Calculated properties

Task: estimate the MS2 result for B2 AgSc.
Answer: computed bandgap 0.00 eV

Task: estimate the PBE result for tetragonal HfO8Zr3 (space group I-42m).
Answer: electron band mass 0.85 m_0